Computed values

We ran DFT (r2SCAN) on the (10-10) surface of Al35Si2P35 [P3m1] and found that its surface formation energy is 0.89 J/m^2. We ran r²SCAN+rVV10 on the (111̄) facet of triclinic Li₁₆Zn₈Al₁₆Se₃₉ [P1] (remark: perhaps lowered by a distortion) and found that its surface formation energy is 0.67 J/m^2. We ran r²SCAN+rVV10 on the (0001) facet of rhombohedral Li₂BaMg₂GeTe₂ [R3̄m] and found that its surface formation energy is 0.49 J/m^2. We ran r²SCAN+rVV10 on the (111) facet of monoclinic RbCa₂Cl₅ [C2/m] and found that its surface formation energy is 0.23 J/m^2. We ran DFT (r2SCAN) on the (110) facet of tetragonal LaGeSe [P4/nmm] and found that its surface formation energy is 0.32 J/m^2. When the (0001) facet of trigonal Hf₂N₂Te [P3̄m1] is calculated with DFT (r2SCAN), the surface formation energy is 0.63 J/m^2. We ran DFT (r2SCAN) on the (113) surface of CaTiTeO6 [P21/c] and found that its surface formation energy is 1.06 J/m^2. When the (10-10) surface of MoOsB4 [P-6m2] is calculated with DFT (r2SCAN), the surface formation energy is 2.78 J/m^2. We ran r²SCAN+rVV10 on the (111) surface of PdIn2I8 [C2/m] and found that its surface formation energy is 0.18 J/m^2. When the (100) facet of tetragonal CdBeTe₂ [P4₁2₁2] is calculated with r²SCAN+rVV10, the surface formation energy is 0.30 J/m^2. We ran r²SCAN+rVV10 on the (213̄0) facet of hexagonal Ba₂SrAgAsTe₂ [P6₃/mmc] (remark: perhaps lowered by a distortion) and found that its surface formation energy is 0.72 J/m^2. We ran DFT (r2SCAN) on the (213̄1) facet of hexagonal hafnium metal [P6/mmm] and found that its surface formation energy is 2.15 J/m^2.